zinc telluride, vanadium dopant on a Zn site | HSE06 | minimum V–Te interatomic distance in charge state +1: 2.63 Å | distance of the V atom from the lattice site, charge +1: 0.08 Å | minimum V–Te interatomic distance in charge state 0: 2.69 Å | distance of the V atom from the lattice site, charge 0: 0.13 Å | minimum V–Te interatomic distance in charge state -1: 2.67 Å | distance of the V atom from the lattice site, charge -1: 0.10 Å